Relaxed structures from a DFT study of Ni(NO) adsorbed on Al-terminated NiAl(100)

They can include metastable forms and reference structures, such as a clean host or a free molecule. Learned potentials proposed many of the starting structures, and made any amorphous part.

A slab (Al48NNi37O), relaxed in rev-vdW-DF2 with the first 48 atoms held:
87
Lattice="10.3862 0 0 -3.9947 9.5872 0 0 0 25" pbc="T T F"
Al 1.997 0.4 6
Al 5.992 1.198 6
Al -0.399 1.997 6
Al 3.595 2.796 6
Al 7.59 3.595 6
Al 1.198 4.394 6
Al 5.193 5.193 6
Al -1.198 5.992 6
Al 2.796 6.791 6
Al 6.791 7.59 6
Al 0.399 8.389 6
Al 4.394 9.188 6
Ni 0 0 7.44
Ni 3.995 0.799 7.44
Ni 7.989 1.598 7.44
Ni 1.598 2.397 7.44
Ni 5.593 3.196 7.44
Ni -0.799 3.995 7.44
Ni 3.196 4.794 7.44
Ni 7.19 5.593 7.44
Ni 0.799 6.392 7.44
Ni 4.794 7.19 7.44
Ni -1.598 7.989 7.44
Ni 2.397 8.788 7.44
Al 1.997 0.4 8.881
Al 5.992 1.198 8.881
Al -0.399 1.997 8.881
Al 3.595 2.796 8.881
Al 7.59 3.595 8.881
Al 1.198 4.394 8.881
Al 5.193 5.193 8.881
Al -1.198 5.992 8.881
Al 2.796 6.791 8.881
Al 6.791 7.59 8.881
Al 0.399 8.389 8.881
Al 4.394 9.188 8.881
Ni 0 0 10.321
Ni 3.995 0.799 10.321
Ni 7.989 1.598 10.321
Ni 1.598 2.397 10.321
Ni 5.593 3.196 10.321
Ni -0.799 3.995 10.321
Ni 3.196 4.794 10.321
Ni 7.19 5.593 10.321
Ni 0.799 6.392 10.321
Ni 4.794 7.19 10.321
Ni -1.598 7.989 10.321
Ni 2.397 8.788 10.321
Al 2.016 0.406 11.784
Al 5.986 1.204 11.786
Al -0.393 1.992 11.785
Al 3.577 2.789 11.784
Al 7.583 3.599 11.786
Al 1.197 4.373 11.756
Al 5.192 5.213 11.784
Al -1.218 5.983 11.757
Al 2.815 6.801 11.756
Al 6.792 7.57 11.784
Al 0.401 8.41 11.757
Al 4.402 9.184 11.785
Ni 7.989 1.598 13.232
Ni 5.572 3.209 13.216
Ni -0.795 4 13.198
Ni 3.147 4.826 13.212
Ni 0.799 6.392 13.151
Ni -1.549 7.957 13.213
Ni 2.394 8.783 13.198
Ni -3.974 9.574 13.216
Ni 4.028 0.817 13.328
Ni 1.565 2.379 13.328
Ni 7.186 5.555 13.328
Ni 4.797 7.228 13.328
Al 2.006 0.351 14.618
Al 3.586 2.846 14.618
Al 1.17 4.427 14.609
Al 5.144 5.183 14.618
Al -1.157 5.978 14.61
Al 2.755 6.805 14.609
Al 6.839 7.6 14.618
Al 0.428 8.356 14.61
Al 5.987 1.195 14.702
Al -0.395 2.001 14.701
Al 7.591 3.602 14.702
Al 4.392 9.182 14.701
Ni 7.989 1.598 15.889
N 7.992 1.597 17.551
O 7.991 1.597 18.723

A slab (Al48NNi37O), relaxed in rev-vdW-DF2 with the first 48 atoms held:
87
Lattice="10.3862 0 0 -3.9947 9.5872 0 0 0 25" pbc="T T F"
Al 1.997 0.4 6
Al 5.992 1.198 6
Al -0.399 1.997 6
Al 3.595 2.796 6
Al 7.59 3.595 6
Al 1.198 4.394 6
Al 5.193 5.193 6
Al -1.198 5.992 6
Al 2.796 6.791 6
Al 6.791 7.59 6
Al 0.399 8.389 6
Al 4.394 9.188 6
Ni 0 0 7.44
Ni 3.995 0.799 7.44
Ni 7.989 1.598 7.44
Ni 1.598 2.397 7.44
Ni 5.593 3.196 7.44
Ni -0.799 3.995 7.44
Ni 3.196 4.794 7.44
Ni 7.19 5.593 7.44
Ni 0.799 6.392 7.44
Ni 4.794 7.19 7.44
Ni -1.598 7.989 7.44
Ni 2.397 8.788 7.44
Al 1.997 0.4 8.881
Al 5.992 1.198 8.881
Al -0.399 1.997 8.881
Al 3.595 2.796 8.881
Al 7.59 3.595 8.881
Al 1.198 4.394 8.881
Al 5.193 5.193 8.881
Al -1.198 5.992 8.881
Al 2.796 6.791 8.881
Al 6.791 7.59 8.881
Al 0.399 8.389 8.881
Al 4.394 9.188 8.881
Ni 0 0 10.321
Ni 3.995 0.799 10.321
Ni 7.989 1.598 10.321
Ni 1.598 2.397 10.321
Ni 5.593 3.196 10.321
Ni -0.799 3.995 10.321
Ni 3.196 4.794 10.321
Ni 7.19 5.593 10.321
Ni 0.799 6.392 10.321
Ni 4.794 7.19 10.321
Ni -1.598 7.989 10.321
Ni 2.397 8.788 10.321
Al 2.792 6.805 11.749
Al 2.019 0.4 11.783
Al 5.998 1.204 11.801
Al -0.38 1.988 11.766
Al 3.611 2.75 11.794
Al 7.591 3.593 11.761
Al 1.164 4.383 11.756
Al 5.179 5.208 11.772
Al -1.22 5.981 11.764
Al 6.774 7.588 11.786
Al 0.393 8.424 11.777
Al 4.417 9.192 11.78
Ni 3.138 4.78 13.12
Ni 8.028 1.604 13.167
Ni 1.605 2.402 13.236
Ni 5.585 3.232 13.165
Ni 0.764 6.387 13.22
Ni -1.607 7.963 13.176
Ni 2.404 8.787 13.168
Ni -0.849 3.999 13.308
Ni 7.144 5.519 13.264
Ni 4.746 7.258 13.326
Ni -3.943 9.569 13.382
Ni 4.284 0.877 13.56
Al 2.116 0.396 14.569
Al -0.374 2.011 14.579
Al 1.185 4.402 14.608
Al 5.103 5.263 14.623
Al -1.237 6.017 14.62
Al 2.739 6.756 14.569
Al 6.841 7.533 14.632
Al 0.391 8.347 14.6
Al 3.549 2.883 14.681
Al 7.579 3.586 14.69
Al 4.427 9.199 14.705
Al 6.222 1.167 15.131
O 3.26 9.568 15.941
N 6.478 2.826 15.97
Ni 4.995 3.702 16.315

A slab (Al48NNi37O), relaxed in rev-vdW-DF2 with the first 48 atoms held:
87
Lattice="10.3862 0 0 -3.9947 9.5872 0 0 0 25" pbc="T T F"
Al 1.997 0.4 6
Al 5.992 1.198 6
Al -0.399 1.997 6
Al 3.595 2.796 6
Al 7.59 3.595 6
Al 1.198 4.394 6
Al 5.193 5.193 6
Al -1.198 5.992 6
Al 2.796 6.791 6
Al 6.791 7.59 6
Al 0.399 8.389 6
Al 4.394 9.188 6
Ni 0 0 7.44
Ni 3.995 0.799 7.44
Ni 7.989 1.598 7.44
Ni 1.598 2.397 7.44
Ni 5.593 3.196 7.44
Ni -0.799 3.995 7.44
Ni 3.196 4.794 7.44
Ni 7.19 5.593 7.44
Ni 0.799 6.392 7.44
Ni 4.794 7.19 7.44
Ni -1.598 7.989 7.44
Ni 2.397 8.788 7.44
Al 1.997 0.4 8.881
Al 5.992 1.198 8.881
Al -0.399 1.997 8.881
Al 3.595 2.796 8.881
Al 7.59 3.595 8.881
Al 1.198 4.394 8.881
Al 5.193 5.193 8.881
Al -1.198 5.992 8.881
Al 2.796 6.791 8.881
Al 6.791 7.59 8.881
Al 0.399 8.389 8.881
Al 4.394 9.188 8.881
Ni 0 0 10.321
Ni 3.995 0.799 10.321
Ni 7.989 1.598 10.321
Ni 1.598 2.397 10.321
Ni 5.593 3.196 10.321
Ni -0.799 3.995 10.321
Ni 3.196 4.794 10.321
Ni 7.19 5.593 10.321
Ni 0.799 6.392 10.321
Ni 4.794 7.19 10.321
Ni -1.598 7.989 10.321
Ni 2.397 8.788 10.321
Al 1.984 0.404 11.772
Al 5.999 1.201 11.766
Al -0.434 1.991 11.766
Al 3.586 2.807 11.772
Al 7.545 3.572 11.777
Al 1.192 4.428 11.766
Al 5.184 5.14 11.787
Al -1.194 6.043 11.777
Al 2.816 6.744 11.776
Al 6.836 7.619 11.787
Al 0.4 8.381 11.766
Al 4.445 9.188 11.776
Ni 3.993 0.8 13.09
Ni -0.875 4.045 13.147
Ni 4.862 7.145 13.148
Ni 2.471 8.739 13.102
Ni 1.528 2.443 13.15
Ni 7.192 5.591 13.222
Ni 7.933 1.526 13.293
Ni 0.843 6.471 13.293
Ni 0.093 0.061 13.39
Ni 5.483 3.075 13.427
Ni 3.175 4.684 13.39
Ni -1.528 8.137 13.427
Al -0.469 2.092 14.591
Al 7.569 3.578 14.595
Al 1.084 4.421 14.591
Al 5.229 5.179 14.619
Al -1.191 6.018 14.595
Al 2.891 6.733 14.643
Al 6.818 7.562 14.619
Al 4.484 9.123 14.643
Al 5.988 1.109 14.695
Al 0.48 8.427 14.695
Al 2.031 0.516 14.755
Al 3.501 2.72 14.755
O 2.767 1.617 15.905
N 1.482 9.398 15.928
Ni 2.931 8.432 16.234

A slab (Al48NNi37O), relaxed in rev-vdW-DF2 with the first 48 atoms held:
87
Lattice="10.3862 0 0 -3.9947 9.5872 0 0 0 25" pbc="T T F"
Al 1.997 0.4 6
Al 5.992 1.198 6
Al -0.399 1.997 6
Al 3.595 2.796 6
Al 7.59 3.595 6
Al 1.198 4.394 6
Al 5.193 5.193 6
Al -1.198 5.992 6
Al 2.796 6.791 6
Al 6.791 7.59 6
Al 0.399 8.389 6
Al 4.394 9.188 6
Ni 0 0 7.44
Ni 3.995 0.799 7.44
Ni 7.989 1.598 7.44
Ni 1.598 2.397 7.44
Ni 5.593 3.196 7.44
Ni -0.799 3.995 7.44
Ni 3.196 4.794 7.44
Ni 7.19 5.593 7.44
Ni 0.799 6.392 7.44
Ni 4.794 7.19 7.44
Ni -1.598 7.989 7.44
Ni 2.397 8.788 7.44
Al 1.997 0.4 8.881
Al 5.992 1.198 8.881
Al -0.399 1.997 8.881
Al 3.595 2.796 8.881
Al 7.59 3.595 8.881
Al 1.198 4.394 8.881
Al 5.193 5.193 8.881
Al -1.198 5.992 8.881
Al 2.796 6.791 8.881
Al 6.791 7.59 8.881
Al 0.399 8.389 8.881
Al 4.394 9.188 8.881
Ni 0 0 10.321
Ni 3.995 0.799 10.321
Ni 7.989 1.598 10.321
Ni 1.598 2.397 10.321
Ni 5.593 3.196 10.321
Ni -0.799 3.995 10.321
Ni 3.196 4.794 10.321
Ni 7.19 5.593 10.321
Ni 0.799 6.392 10.321
Ni 4.794 7.19 10.321
Ni -1.598 7.989 10.321
Ni 2.397 8.788 10.321
Al 2.025 0.42 11.764
Al 5.993 1.2 11.771
Al -0.386 1.997 11.769
Al 3.596 2.803 11.801
Al 7.584 3.593 11.776
Al 1.175 4.387 11.765
Al 5.187 5.185 11.796
Al -1.214 5.973 11.758
Al 2.795 6.818 11.772
Al 6.782 7.561 11.763
Al 0.416 8.414 11.764
Al 4.402 9.172 11.773
Ni 7.987 1.597 13.206
Ni 3.136 4.834 13.184
Ni 0.752 6.418 13.184
Ni -1.58 7.984 13.173
Ni -3.921 9.546 13.182
Ni 4.045 0.832 13.293
Ni 1.607 2.418 13.303
Ni 5.617 3.166 13.262
Ni -0.834 3.963 13.303
Ni 7.179 5.546 13.269
Ni 4.789 7.157 13.323
Ni 2.419 8.835 13.32
Al 2.03 0.376 14.599
Al -0.395 1.925 14.592
Al 1.163 4.447 14.606
Al -1.21 6.016 14.604
Al 2.732 6.801 14.616
Al 6.838 7.577 14.597
Al 0.378 8.385 14.603
Al 4.477 9.205 14.585
Al 6.041 1.178 14.717
Al 3.514 2.844 14.727
Al 7.644 3.59 14.732
Al 5.126 5.222 14.704
Ni 5.453 3.331 15.919
O 6.538 1.625 16.438
N 7.194 2.929 16.472

A slab (Al48NNi37O), relaxed in rev-vdW-DF2 with the first 48 atoms held:
87
Lattice="10.3862 0 0 -3.9947 9.5872 0 0 0 25" pbc="T T F"
Al 1.997 0.4 6
Al 5.992 1.198 6
Al -0.399 1.997 6
Al 3.595 2.796 6
Al 7.59 3.595 6
Al 1.198 4.394 6
Al 5.193 5.193 6
Al -1.198 5.992 6
Al 2.796 6.791 6
Al 6.791 7.59 6
Al 0.399 8.389 6
Al 4.394 9.188 6
Ni 0 0 7.44
Ni 3.995 0.799 7.44
Ni 7.989 1.598 7.44
Ni 1.598 2.397 7.44
Ni 5.593 3.196 7.44
Ni -0.799 3.995 7.44
Ni 3.196 4.794 7.44
Ni 7.19 5.593 7.44
Ni 0.799 6.392 7.44
Ni 4.794 7.19 7.44
Ni -1.598 7.989 7.44
Ni 2.397 8.788 7.44
Al 1.997 0.4 8.881
Al 5.992 1.198 8.881
Al -0.399 1.997 8.881
Al 3.595 2.796 8.881
Al 7.59 3.595 8.881
Al 1.198 4.394 8.881
Al 5.193 5.193 8.881
Al -1.198 5.992 8.881
Al 2.796 6.791 8.881
Al 6.791 7.59 8.881
Al 0.399 8.389 8.881
Al 4.394 9.188 8.881
Ni 0 0 10.321
Ni 3.995 0.799 10.321
Ni 7.989 1.598 10.321
Ni 1.598 2.397 10.321
Ni 5.593 3.196 10.321
Ni -0.799 3.995 10.321
Ni 3.196 4.794 10.321
Ni 7.19 5.593 10.321
Ni 0.799 6.392 10.321
Ni 4.794 7.19 10.321
Ni -1.598 7.989 10.321
Ni 2.397 8.788 10.321
Al 1.99 0.403 11.786
Al 5.99 1.177 11.757
Al -0.4 2.017 11.784
Al 3.576 2.787 11.756
Al 7.609 3.605 11.756
Al 1.199 4.375 11.784
Al 5.195 5.214 11.756
Al -1.191 5.989 11.786
Al 2.815 6.798 11.784
Al 6.785 7.596 11.786
Al 0.405 8.383 11.786
Al 4.376 9.181 11.784
Ni 10.366 0.014 13.216
Ni 3.998 0.804 13.198
Ni 7.94 1.631 13.212
Ni 5.593 3.196 13.151
Ni 3.245 4.761 13.212
Ni 7.187 5.587 13.198
Ni 0.819 6.378 13.216
Ni -1.598 7.989 13.232
Ni 1.594 2.359 13.328
Ni -0.795 4.032 13.328
Ni 4.827 7.208 13.328
Ni 2.364 8.77 13.328
Al 5.963 1.231 14.61
Al -0.449 1.987 14.618
Al 3.636 2.782 14.61
Al 7.549 3.609 14.609
Al 1.248 4.405 14.618
Al 5.222 5.16 14.609
Al 2.806 6.742 14.618
Al 4.385 9.237 14.618
Al 1.999 0.406 14.701
Al -1.2 5.986 14.702
Al 6.786 7.586 14.702
Al 0.405 8.392 14.701
Ni -1.597 7.99 15.889
N -1.594 7.995 17.55
O -1.592 7.998 18.722
